Calculated properties

An In atom (bonded to 4 O; to 5 O without the defect; 2.48 Å from the defect) at an O vacancy (charge +2; the missing O was bonded to 2 In, 1 Ga and 1 Zn; nearest metals In at 2.4 Å, In at 2.5 Å, Zn at 2.5 Å, Ga at 2.9 Å and Ga at 3.4 Å) in amorphous InGaZnO4 (cooled at 3 K/ps) was studied in r2SCAN (remark: such values missed their lab check, which had only other elements; a learned potential made the glass), where its ¹¹⁵In quadrupole coupling C_Q (eQV_zz/h) equals 318 MHz and its quadrupolar asymmetry parameter ηQ equals 0.35.